## reaction CuI* → Cu* + I* on Al/Cu-terminated η2-CuAl(001) (axes b < c < a)
optB88-vdW//rev-vdW-DF2 results
remark: the same calculation in rev-vdW-DF2 missed its lab check; the saddle has no imaginary mode on a rigid slab
E_a from the adsorbed reactant: 0.36 eV
apparent activation barrier, referenced to the gas-phase reactant: -2.97 eV

## surface reaction HfBr3(a) → HfBr2(a) + Br(a) on the Si termination of HfSi(210) (unit cell axes b < c < a)
optB88-vdW//rev-vdW-DF2 results
remark: the same calculation in rev-vdW-DF2 missed its lab check; the saddle has no imaginary mode on a rigid slab
E_a from the adsorbed reactant: 0.62 eV

## CHC(O)CCHCO* fragmentation step giving CHCC(CH)O* + CO* on an Ir(100) slab
rev-vdW-DF2 results
remark: this method missed its lab check
E_a from the adsorbed reactant: 0.24 eV

## the reaction RuCl2(CO)3* → RuCl2(CO)2* + CO* on Ru(0001) precovered with 23.6 B per nm², 1.02 nm² cell
rev-vdW-DF2 results
remark: this method missed its lab check on clean surfaces' barriers; the surface itself rearranges; the layer has a lower arrangement that the search missed; the barrier may be too high, as the path starts above the reactants' lowest state; the saddle has no imaginary mode on a rigid slab; the search may have missed a lower arrangement of the layer; a lower path, on which other bonds change too, may exist
E_a from the adsorbed reactant: 0.51 eV

## reaction Cu(dmap)* → Cu(CH3N(CH2)CH2CH(CH3)O)* + H* on Al/Cu-terminated θ-CuAl2(101), dmap: 1-dimethylamino-2-propoxide
optB88-vdW//rev-vdW-DF2 results
remark: the same calculation in rev-vdW-DF2 missed its lab check
E_a from the adsorbed reactant: 1.91 eV

## surface dissociation step CHCCCH(ad) → 2 CHC(ad) on rhodium(100)
RPBE//rev-vdW-DF2 results
E_a from the adsorbed reactant: 1.25 eV
apparent activation barrier, referenced to the gas-phase reactant: -2.46 eV

## reaction Ni(tmeda)Cl2* → Ni(tmeda)Cl* + Cl* on Al/Ni-terminated NiAl(110) precovered with 3.0 CH3CH(CH2)CH3 per nm², 1.64 nm² cell, tmeda: tetramethylethylenediamine
r2SCAN+rVV10//rev-vdW-DF2 results
remark: the same calculation in rev-vdW-DF2 missed its lab check on clean surfaces' barriers; the barrier may be far too high, as the path may not begin at the reactant's lowest pose; may be bound too weakly, as this method favours another spin
E_a from the adsorbed reactant: 0.04 eV
ΔE_a,app (covered − clean), with gas-phase reference states: 0.36 eV

## the reaction CHCCHCHC* → CHCCH* + CHC* on N-terminated ε-TaN(10-11)
rev-vdW-DF2 results
remark: this method missed its lab check; the barrier may be far too high, as the path may not begin at the reactant's lowest pose
E_a from the adsorbed reactant: 1.01 eV